Ca2Pd2GaSn3 (Cm) / r²SCAN / density: 6.748 g/cm³ / mean distance to the nearest neighbour: 2.800 Å / lattice constant a: 10.92 Å / lattice constant b: 4.479 Å / lattice constant c: 7.233 Å / β of the conventional cell: 90.21 °
V$_{3}$Si$_{5}$Ge (C2) / r²SCAN / density: 5.272 g/cm³ / mean distance to the nearest neighbour: 2.475 Å / lattice constant a: 4.573 Å / lattice constant b: 7.922 Å / lattice constant c: 6.362 Å / β of the conventional cell: 90.04 °
Al3Ga4P6As (R3m) / r²SCAN / density: 3.561 g/cm³ / mean distance to the nearest neighbour: 2.369 Å / lattice constant a: 3.882 Å / lattice constant c: 66.55 Å / mean distance from the Al site to its 4 nearest neighbours: 2.371 Å
Cu2Al2GeO6 (C2/m) / GGA-PBEsol / density: 4.808 g/cm³ / mean distance to the nearest neighbour: 1.854 Å / lattice constant a: 4.946 Å / lattice constant b: 8.614 Å / lattice constant c: 5.875 Å / β of the conventional cell: 105.2 °
Pt$_{3}$Zn$_{2}$ (R$\bar{3}$m) / r²SCAN / density: 16.06 g/cm³ / mean distance to the nearest neighbour: 2.652 Å / lattice constant a: 2.785 Å / lattice constant c: 33.05 Å / mean distance from the Zn site to its 12 nearest neighbours: 2.721 Å
Ti4AlSn (P-6m2) / r²SCAN / density: 5.373 g/cm³ / mean distance to the nearest neighbour: 2.696 Å / lattice constant a: 4.642 Å / lattice constant c: 5.585 Å / mean distance from the Al site to its 11 nearest neighbours: 2.879 Å
Cu2SnC2 (Imm2) / r2SCAN+rVV10 / density: 6.309 g/cm³ / mean distance to the nearest neighbour: 1.948 Å / lattice constant a: 2.675 Å / lattice constant b: 3.382 Å / lattice constant c: 31.40 Å / mean distance from the Cu site to its first shell of neighbours: 2.124 Å
Hf2NbVN4 (P-1), P-1 order with 80% unlike pairs / r²SCAN / density: 10.61 g/cm³ / mean distance to the nearest neighbour: 2.123 Å / lattice constant a: 5.388 Å / lattice constant b: 6.240 Å / lattice constant c: 6.340 Å
Cu$_{4}$U$_{2}$P$_{5}$ (I4/mmm) / GGA-PBEsol / density: 8.899 g/cm³ / mean distance to the nearest neighbour: 2.482 Å / lattice constant a: 3.759 Å / lattice constant c: 23.37 Å / mean distance from the P site to its first shell of neighbours: 2.552 Å
MnFe5Al4 (P4/mmm) / GGA-PBEsol (remark: doubtful) / density: 6.505 g/cm³ / mean distance to the nearest neighbour: 2.432 Å / lattice constant a: 2.817 Å / lattice constant c: 14.23 Å / mean distance from the Fe site to its first shell of neighbours: 2.530 Å
In$_{4}$Ag$_{5}$ (I4/mmm) / GGA-PBEsol / density: 9.495 g/cm³ / mean distance to the nearest neighbour: 2.960 Å / lattice constant a: 9.198 Å / lattice constant c: 4.129 Å / mean distance from the In site to its 12 nearest neighbours: 3.029 Å
zincblende BeS, -2% biaxial strain in the (001) plane / HSE / density: 2.451 g/cm³ / mean distance to the nearest neighbour: 2.083 Å / shortest distance from S to its first shell of neighbours: 2.083 Å / longest distance from S to its first shell of neighbours: 2.083 Å / strain normal to the (001) plane: 1.512 %; vs experimental value: unstrained BeS (cubic, F-43m): density = 2.36 g/cm³ (298 K)
InAuS$_{2}$ (P4$_{2}$/m) / HSE / density: 4.595 g/cm³ / mean distance to the nearest neighbour: 2.351 Å / lattice constant c: 6.781 Å / mean distance from the In site to its 4 nearest neighbours: 2.506 Å
Al$_{3}$RuNi (Cmcm) / r²SCAN / density: 6.106 g/cm³ / mean distance to the nearest neighbour: 2.509 Å / lattice constant a: 4.293 Å / lattice constant b: 14.20 Å / lattice constant c: 4.294 Å
SrTaBiO6 (P312) / HSE / density: 6.911 g/cm³ / mean distance to the nearest neighbour: 2.072 Å / lattice constant a: 5.461 Å / lattice constant c: 5.335 Å / mean distance from the Bi site to its 6 nearest neighbours: 2.090 Å
Al$_{4}$Zr$_{2}$Y (I4/mmm) / r²SCAN / density: 4.370 g/cm³ / mean distance to the nearest neighbour: 2.814 Å / lattice constant a: 7.054 Å / lattice constant c: 5.792 Å / mean distance from the Zr site to its 10 nearest neighbours: 2.933 Å